DFT results

Formula, Symmetry, Method, Formation energy from the elements [eV atom⁻¹]
half-Heusler BiMgLi, -, r2SCAN+rVV10, -0.53
ZrMnSr₂O₆, "Fm3̄m, No. 225", r2SCAN+U, -3.12
Ga₆Ca₂BaO₁₂, "P6̄, No. 174", HSE06, -2.21
Sc₈Sb₄S₃, "C2/m, No. 12", r²SCAN, -1.29
NiLaSb, "P6₃/mmc, No. 194", r²SCAN, -0.97
Ga₂LaCa, "Amm2, No. 38", r²SCAN, -0.62
LuFe10Si2, Immm, r²SCAN, -0.20
Sc₄SrSi₅O₁₇, "P2₁/m, No. 11", r2SCAN+rVV10, -3.46
PrNi3, R-3m, r²SCAN, -0.24
CuSF, P-1, r²SCAN, -0.97
PdCd₂₄Hg₇Te₃₂, "Cmm2, No. 35", r2SCAN+rVV10, -0.41
perovskite barium zirconium sulfide, "Pnma, No. 62", r²SCAN, -2.14